DFT results

According to TASK, Ag2CdSiSeTe3 (space group Cm) (remark: doubtful) has a direction-averaged hole mass mh (harmonic mean) of 0.569 m_e.
According to r2SCAN, Li6Be3SiGe2 (space group Imm2, no. 44) has an average volume per atom of 12.2 Å^3/atom.
At the r²SCAN+SOC level, Mg4PtPdGe2(11-20) surface (space group P-6m2, no. 187) (t_film = 10.9 Å) (remark: doubtful: it includes the strain energy of another functional's geometry) shows a surface energy per unit area of 0.94 J m-2.
According to r²SCAN-L, a neutral Ga self-interstitial in Hf2In4Ga (space group P4/mbm, no. 127) (28-atom supercell) has a DOS within ~0.4 eV of EF of 0.411 states/eV per atom.